{"compound": "nitrogen-on-oxygen substitutional defect in InGaZnO4 (amorphous, 3 K/ps cooling)", "system": "O site with Ga–O = 1.87 Å, Zn–O = 2.06 Å and In–O = 2.12 Å before defect formation", "method": "HSE06", "remark": "a learned potential made the glass; not checked against measurements, and a related check on crystals missed; the RPA puts such levels lower in energy; one site in one model", "Ec − ε(1+/1-) [eV]": 1.07}